Calculated properties

Calculations on a single Ca ↔ Fe site swap in Ca2Fe3O8 [P-1] (charge: 0) with r²SCAN+U yield an energy to exchange two nearby atoms of 2.41 eV. Calculations on a random alloy of GdAl0.625Ga0.375O3 [Pnma] with r2SCAN yield a mean sizes of spin moments in atomic spheres (Gd) of 6.86 μB. With r2SCAN, we obtain for the (001) surface of Ca2Ir2Si [C2/c] (ending in Ca over Ir) a work function of 2.5 eV. With r²SCAN+rVV10, we obtain for Y8C3O (0001) [R-3m] (top layer 4 Y, then C3O) a work function of 4.1 eV.